Computed values

Crystal, Space group, Functional, Remark, NaAg2BiBr6–NaAg2BiCl6 mixing energy (R3 endmembers as reference) [meV atom⁻¹]
triclinic NaAg2BiBr3Cl3, P1, HSE06 hybrid DFT, doubtful: it includes the strain energy of another functional's geometry, 0.996
triclinic NaAg2BiBr4Cl2, P1, HSE06 hybrid DFT, doubtful: it includes the strain energy of another functional's geometry, -0.059